DFT results

HSE06 on HSE06+D3(BJ) geometries predicts that an Al atom (bonded to 4 O at 1.87 to 1.94 Å and 1 Sn at 2.66 Å; 1.3 Å from the defect's centre; 0.6 Å into the amorphous Al2O3 from the interface) at a regular Sn-Al bond with added H (charge +1; 0.3 Å into the SnO from the interface) in a stack of amorphous Al2O3 on SnO(001) (remark: one small model of the interface; the passivant doesn't stay bonded at the defect; the named bond stays whole, and another breaks) has an IAO-derived net atomic charge q(Al) in the ground state of 1.04 e.